First-principles data

HSE06 gives a Pb(i) center in litharge (PbO) an E(2+/+) - E_VBM of 1.43 eV, an E_CBM - E(2+/+) of 0.53 eV, an E(+/0) - E_VBM of 1.45 eV, an E_CBM - E(+/0) of 0.51 eV, an E(0/−) - E_VBM of 1.81 eV and an E_CBM - E(0/−) of 0.15 eV.

r2SCAN with HSE06 band edges gives a H(i) center in Sr2InNbO6 (P21/c) (in the growth that favours it most) (remark: further charges may be stable) a defect formation energy E^f for a mid-gap Fermi level of 0.79 eV.

r2SCAN with HSE06 band edges gives a Pd(Ti) center in rutile TiO2 (remark: further charges may be stable) an E(0/−) - E_VBM of 2.00 eV, an E_CBM - E(0/−) of 1.38 eV, an E(−/2−) - E_VBM of 2.19 eV, an E_CBM - E(−/2−) of 1.19 eV, an E(2−/3−) - E_VBM of 2.84 eV and an E_CBM - E(2−/3−) of 0.54 eV.

HSE06 gives the LaPtO3 (010) surface (Pbcm) (LaO2-terminated, with Pt beneath, from the bulk band edges) a VBM depth below vacuum of 5.89 eV.

HSE06 gives the C6H18N2O6S2Zn (110) surface (C2/c) (H-terminated, with C, O (out of HO), H (out of HO), Zn and S beneath, from the bulk band edges) an EA of 0.67 eV.

r2SCAN gives the SrCuF6 (10-10) surface (R-3m) (F-terminated, with 2 F and SrCu beneath) a mean of the two principal surface stresses (tension positive) of 0.5 N/m.

r2SCAN predicts that the YFe2B2 (001) surface (I4/mmm) (terminated by half a layer of Y, with B beneath) has an outward relaxation of surface Y atoms relative to the slab center of -0.21 Å.

r2SCAN gives a disordered solid solution of Si0.031C0.969 (Fd-3m) a volume per atom of 5.9 Å³ per atom.

r2SCAN+rVV10 predicts that the CuZn2GaTe4 (101) surface (I-42m) (terminated by half a layer of Cu, with Te beneath) has a calculated E_g(surface) of 1.18 eV.

r2SCAN predicts that the NdZnSn (10-10) surface (P63/mmc) (terminated by 0.5 Nd (out of 2 Nd), with Zn (out of ZnSn), Sn (out of ZnSn), 1.5 Nd (out of 2 Nd) and ZnSn beneath) has an outward relaxation of surface Nd atoms relative to the slab center of -0.24 Å.

r2SCAN gives the SrGe7P12 (11-20) surface (R-3) (terminated by half a layer of SrGe, with P beneath, from the bulk band edges) an EA of 3.57 eV.

r2SCAN with HSE06 band edges predicts that Eu on Sr's site in SrMg3SiN4 (I41/a) (in the growth that favours it most) has a defect formation energy at the valence band maximum (q = +1) of -1.47 eV, a defect formation energy at the valence band maximum (q = 0) of 0.00 eV, a defect formation energy at the valence band maximum (q = -1) of 3.75 eV, a defect formation energy at the valence band maximum (q = -2) of 7.77 eV and a defect formation energy at the valence band maximum (q = -3) of 12.02 eV.

r2SCAN predicts that the YFeCo3B (10-11) surface (P6/mmm) (terminated by half a layer of Y, with Fe beneath) has a mean of the two principal surface stresses (tension positive) of 0.9 N/m.

r2SCAN with HSE06 band edges gives a Cl(O) center in Sr6ZrO8 (Fm-3m) (site 24e at 0.21 0 0) (remark: further charges may be stable) an E(+/0) - E_VBM of 4.79 eV and an E_CBM - E(+/0) of 0.51 eV.

r2SCAN+rVV10 predicts that the Cs2TlBr5 (101) surface (Pnma) (terminated by 2 Br, with Cs, TlBr (out of CsTlBr), Cs (out of CsTlBr), Br and 2 Br beneath, from the bulk band edges) has a VBM depth below vacuum of 5.77 eV.

r2SCAN+rVV10 predicts that the MnNbS5 (101) surface (P21/m) (S-terminated, with S, S and S beneath) has an on-site magnetic moment μ of the outermost Mn atoms of 3.23 μB.

r2SCAN with HSE06 band edges predicts that Si on Ga's site in wurtzite GaN (P63mc) (in the growth that favours it most) (remark: further charges may be stable) has a defect formation energy E^f for a mid-gap Fermi level of -0.54 eV.

r2SCAN gives a random alloy of Ag0.254Al0.746 (Fm-3m) a ΔH_mix of 21.6 meV atom⁻¹, an alloy interaction parameter of 0.114 eV per shared site, a ρ of 4.84 g/cc and a relative volume of mixing ΔV_mix/V_Vegard of 0.4 %.

r2SCAN+U predicts that the CeB2O4Cl (001) surface (P-1) (Cl-terminated, with Ce beneath) has a mean of the two principal surface stresses (tension positive) of 0.3 N/m.

r2SCAN+rVV10 gives the 1T-SiTe2 (0001) surface (Te-terminated, with Si beneath) a specific surface energy of 0.16 J m⁻².

r2SCAN+U gives Sr6MnIn(BO3)6 (P-1) a formation energy per atom of -2.95 eV atom⁻¹.

r2SCAN predicts that C on O's site next to Ti on Ga's site in beta-Ga2O3 (C2/m) (remark: the host may rearrange around C_O–Ti_Ga(+5); C_O–Ti_Ga(+5) may not be converged) has a complex binding energy for (C(O)-Ti(Ga))⁵⁺ from C(O)⁴⁺ + Ti(Ga)⁺ (positive means attraction) of -1.71 eV.

r2SCAN with HSE06 band edges predicts that a Zn(Sc) center in Sc2(SeO3)3 (P63/m) (in the growth that favours it most) has a defect formation energy E^f for a mid-gap Fermi level of 0.24 eV.

HSE06 predicts that N on O's site next to Y on Ge's site in α-quartz GeO2 (P3121) (remark: N_O–Y_Ge can rearrange into a lower defect; Y_Ge can rearrange into a lower defect) has a complex binding energy for (N(O)-Y(Ge))⁰ from N(O)⁰ + Y(Ge)⁰ (positive means attraction) of 1.22 eV, a complex binding energy for (N(O)-Y(Ge))⁻ from N(O)⁰ + Y(Ge)⁻ (positive means attraction) of -0.47 eV and a complex binding energy for (N(O)-Y(Ge))²⁻ from N(O)⁻ + Y(Ge)⁻ (positive means attraction) of -0.59 eV.

r2SCAN with HSE06 band edges gives a C(N) center in BeGeN2 (Pna21) (site 4a at 0.09 0.63 0.39) a free-to-bound emission linewidth at 300 K (electron capture in charge state 0) of 0.65 eV.

HSE06 gives Tb on Cd's site in CdSiAsP (Cc) (remark: 4f levels left out) an E(+/0) - E_VBM of 1.73 eV and an E_CBM - E(+/0) of 0.09 eV.

r2SCAN predicts that the (121) surface of GdScS3 (Pnma) (ending in S over 2 S, from the bulk band edges) has a VBM depth below vacuum of 6.19 eV.

r2SCAN predicts that Si on Sc's site next to a vacancy of O in cubic Sc2O3 (Ia-3) has a metastable E(+/0) - E_VBM of 3.99 eV, a metastable E(0/−) - E_VBM of 3.90 eV, a metastable E(−/2−) - E_VBM of 4.58 eV and a metastable E(2−/3−) - E_VBM of 4.24 eV.

r2SCAN+rVV10 predicts that the HgZnTe2 (001) surface (I-42d) (terminated by Zn (out of HgZn), with 2 Te beneath and, on the other side, terminated by Hg (out of HgZn), with 2 Te beneath) has a γ_avg of 0.39 J m⁻² and a mean direction-averaged surface stress (tensile positive) of 0.2 N/m.

r2SCAN with HSE06 band edges gives O vacancy in AlSiO3 (P-31m) an unpaired electron number in the q = +2 state of 0.00, an unpaired electron number in the q = +1 state of 1, an unpaired electron number in the q = 0 state of 0.00, an unpaired electron number in the q = -1 state of 1 and an unpaired electron number in the q = -2 state of 0.00.

r2SCAN predicts that the Ta(Hf)–C(O) pair in monoclinic HfO2 (P21/c) (remark: at or just beyond a band edge in HSE06) has an E(2−/3−) - E_VBM of 5.09 eV.

r2SCAN+rVV10 gives the CuSb2F12 (001) surface (P-1) (F-terminated, with F and SbF beneath, from the bulk band edges) a VBM depth below vacuum of 9.37 eV.